HSE06 on r2SCAN geometries predicts that a Ga atom (bonded to 4 O; 3.91 Å from the defect) at interstitial H (charge -1; as H on metal; nearest metals In at 1.8 Å, Zn at 2.7 Å, Zn at 2.7 Å, Ga at 2.9 Å and Ga at 3.3 Å) in InGaZnO₄ (amorphous, low density, 5.24 g/cm³) (remark: such values missed their lab check; a learned potential made the glass; usually not the lowest form at this charge) has a ⁷¹Ga quadrupolar coupling constant C_Q of 12.6 MHz. scalar-relativistic CCSD(T) gives the Ti + Mo system (two neutral atoms in free space) (lowest-energy spin-unrestricted solution found) (remark: unlike r2SCAN's) a 2M_S at R = 0.45 Å of 0.00 and a 2M_S at R = 1.6 Å of 0.00. ωB97M-V//r2SCAN+rVV10 predicts that the reaction O-H* + HfCp(NMe2)3 → O-Hf(C5H5)(NMe2)2* + HNMe2 (HfCp(NMe2)3 = (cyclopentadienyl)tris(dimethylamido)hafnium) at a full inhibitor layer of 3-hexyne (bound by hexyne + H* → C6H11*; 2.5 per nm²), less one molecule per cell, on amorphous HfO2 with 6.7 OH per nm² (1.19 nm² cell) (remark: not checked against measurements; a spectator ligand has slipped on or left its metal; one patch of a glass that a learned potential made) has a reaction energy to the adsorbed products, relative to the separated reactants of -1.22 eV. r2SCAN molecular dynamics predicts that the recoil ejection of F from the surface of Si0.5Ge0.5(100)-(2×1), with one H on each dimer atom, then modified (H replaced by F: 1.6 per nm²) (outward normal impulse on an outermost fluorine atom bound to 1 surface silicon atom, recoil energy 6.783 eV, one trajectory in a 1.22 nm² simulation cell at 0 K) has an elevation of F relative to its starting height at an elapsed time of 6.78 fs of 0.53 angstrom, an elevation of F relative to its starting height at an elapsed time of 14.9 fs of 1.06 angstrom, an elevation of F relative to its starting height at an elapsed time of 23.9 fs of 1.54 angstrom, an elevation of F relative to its starting height at an elapsed time of 35.9 fs of 2.04 angstrom, an elevation of F relative to its starting height at an elapsed time of 49.4 fs of 2.51 angstrom and an elevation of F relative to its starting height at an elapsed time of 65.9 fs of 3.02 angstrom. r²SCAN predicts that rhombohedral InGaZnO₄ (R3m) with Ti substituting for 11.1% of the Ga (1.4×10²¹ dopants per cm³) (periodically doped crystal, Ga and Zn segregated by layer, neutral dopants, cell held at the pristine r2SCAN size and shape, no spin-orbit interaction) (remark: not checked against measurements) has an EF − EC (undoped host with the same number of electrons in jellium) of 1.344 eV. r2SCAN+rVV10 gives the removal of one surface atom as Al(g) on initially bare Al(110), after adsorbing 26.7 F per nm² (0.90 nm² cell) (remark: not checked against measurements; a rebuilt layer, which a real surface needn't reach; an upper bound) an energy cost of removal at the easiest site found, with any ligands abstracted from the surface of 4.74 eV. ωB97M-V//ωB97X-D3(BJ) predicts that the reaction InH₃(OH₂)(g) + e⁻ → InH₂(OH₂)(g) + H⁻(g) (remark: not checked against measurements) has a 0 K thermochemical threshold energy of 2.38 eV. r2SCAN+rVV10 predicts that a Br atom (bonded to H, and to 2 Mo of the surface) of intact adsorbed HBr on clean Mo(110) (areal coverage of 0.89 per square nanometer) (remark: at best metastable, as a reacted form is lower) has a Br–H bond length of 1.48 angstrom, a shortest adsorbate–surface Br–Mo distance of 2.73 angstrom, a maximum Br–Mo bond distance to the substrate of 2.77 angstrom and a height z (z = 0 at the top heavy atom of the adsorbate-free surface) of 2.4 angstrom. r2SCAN+rVV10 gives a surface Cu atom (bonded to 9 Cu, and to S of the adsorbate; level with the adsorbate-free surface's top heavy atom) beside intact adsorbed SO2 on clean Cu(111) (areal coverage of 1.14 per square nanometer) a lower end of the Cu–Cu bond-length range of 2.43 angstrom, a longest Cu–Cu bond length of 2.74 angstrom and a Cu(surface)-S(adsorbate) bond distance of 2.25 angstrom. B2GP-PLYP-D3(BJ)//ωB97X-D3(BJ) predicts that the fragmentation of gaseous CF₃OCHF₂ into CF₃O and CHF₂⁻ upon electron capture (parent molecule: difluoromethyl trifluoromethyl ether) (remark: not checked against measurements) has a 0 K thermochemical threshold energy of 3.81 eV. B2GP-PLYP-D3(BJ)//ωB97X-D3(BJ) predicts that the removal of one hydrogen atom from an isolated GeHFCl molecule to leave GeFCl (remark: not checked against measurements) has a D_0 of 1.11 eV. ωB97M-V/SMD//B3LYP-D4 with no outer waters gives [Fe(OH)₄]²⁻(aq) (tetrahedral, quintet) a Wiberg bond order of the Fe–hydroxide bond of 0.29. r²SCAN gives an O atom (bonded to 1 In and 2 Ga at 1.82 to 2.16 Å) in amorphous InGaZnO_x (In/Ga/Zn molar ratio 2/1/1) (non-defective cell, melt-quench realization 7) (remark: such values missed their lab check; a learned potential made the glass) a ¹⁷O C_Q of 5.52 MHz and a quadrupolar asymmetry of 0.29. RPBE//rev-vdW-DF2 predicts that the reaction Al(N(CH3)2)2(EtCp)* → Al(N(CH3)2)(EtCp)* + N(CH3)2* on Al/Ni-terminated NiAl(110) has a barrier height from the adsorbed reactant to the transition state of 0.57 eV and an apparent activation energy relative to the gas-phase reactant of 0.25 eV. r2SCAN with semicore states gives an O atom (bonded to 2 Ga and 1 Zn at 1.79 to 1.96 Å) in amorphous InGaZnO_x (In/Ga/Zn molar ratio 1/3/6) (non-defective cell, melt-quench realization 1) (remark: such values missed their lab check; a learned potential made the glass) a ¹⁷O C_Q of 4.91 MHz. r2SCAN+rVV10 predicts that TaF5 adsorbed on bare W(110) (coverage 0.88 per nm², intact) (remark: this method missed its lab check; counts from the monomer, though the vapour can be largely dimers; at best metastable, as a reacted form is lower in r2SCAN+rVV10) has an adsorption energy (negative if bound) of -2.23 eV. r2SCAN+rVV10 gives B-doped layered hexagonal AlN (25% of cation sites, layers held flat) (fully relaxed, single Al₃₆B₁₂N₄₈ SQS) (remark: not checked against measurements) a total energy relative to the wurtzite structure of 291.1 meV per formula unit. r²SCAN gives a near-interface hydrogen interstitial in SiO₂/Si(001) model 2 (7.3 Å into the Si from interface 1, bonded to 2 Si at charge +1, bonded to 1 Si at charge -1, Fermi level at the VBM of Si, against H2 molecules) (remark: one site in one model; not checked against measurements) a defect formation energy E_f for q = +1 of 1.05 eV and a defect formation energy E_f for q = 0 of 1.69 eV. HSE predicts that interstitial O (Oᵢ) in cubic Y₂O₃ (charge +1, spin 1/2, about C1 symmetry, nucleus: Y with 6 O at 2.16 to 2.32 Å, 2.29 Å from the atom with the most spin) (remark: the isotropic part lacks core polarization) has a smallest-magnitude principal value of the ⁸⁹Y hyperfine tensor of 3.92 MHz, an intermediate-magnitude principal value of the ⁸⁹Y hyperfine tensor of 4.10 MHz and an yttrium-89 principal hyperfine coupling of greatest magnitude of 4.35 MHz. HSE predicts that an O vacancy with 2 N in place of 2 O beside it near the interface of amorphous Al2O3 on amorphous InGaZnO4 (2.0 Å into the amorphous Al2O3 from interface 1) (remark: one site in one model; shallow levels aren't counted; includes a wider rearrangement of the stack) has a stable defect charge at EF − EV = 0, with EV that of a-InGaZnO₄ of 4 e and a q at EF = E_CBM of amorphous InGaZnO₄ of 1 e. B2GP-PLYP-D3(BJ)//ωB97X-D3(BJ) predicts that the gas-phase ion-pair formation e⁻ + AsH2(NEt2) → AsH2⁻ + NEt2⁺ (rearranged) + e⁻ (remark: not checked against measurements) has a 0 K thermochemical threshold energy of 6.16 eV. r2SCAN+rVV10 predicts that Zr-doped SrTiO₃ perovskite (1 Zr replacing Ti per 4 f.u.) ((001)-oriented film under +1% biaxial strain, space group P1) (remark: not checked against measurements; for one orientation of the dopants) has a maximum displacement of oxygen atoms from their ideal sites of 0.32 angstrom. DD-PBE0 on HSE06 geometries gives Zn on Si's site next to interstitial O in diamond cubic Si (space group Fd-3m) (charge -1, spin 1/2, about Cs symmetry, nucleus: O with 2 Si at 1.63 Å, part of the defect, 1.63 Å from the atom with the most spin) a ¹⁷O isotropic hyperfine coupling constant of -31.9 MHz, an anisotropic ¹⁷O hyperfine coupling constant b (A∥ = a + 2b) of -5.48 MHz, a ¹⁷O quadrupole coupling constant of -5.14 MHz and a N↑ − N↓ in the atom's Voronoi cell of 0.041 electrons. ωB97M-V//ωB97X-D3(BJ) predicts that gaseous FeOBr2⁺ (rearranged, cation of: dibromooxoiron) has a multiplicity of the electronic ground state of 6.